PBEsol predicts that gamma-molybdenum monocarbide has a density of states within about 0.2 eV of the Fermi level of 0.210 states/eV per atom and a mean Fermi velocity of 5.747 10⁵ m/s.
rev-vdW-DF2 gives NbMoSe4 (space group Cm) a density of states within about 0.2 eV of the Fermi level of 0.620 states/eV per atom.
r²SCAN predicts that the (1 1 0) face of AlCoNiTi (space group P4mm) (8.3 Å thick) has a density of states within about 0.2 eV of the Fermi level of 0.683 states/eV per atom.
PBEsol predicts that the (11-20) face of C2SiV (space group R3m) (4.6 Å thick) has a density of states within about 0.2 eV of the Fermi level of 0.402 states/eV per atom.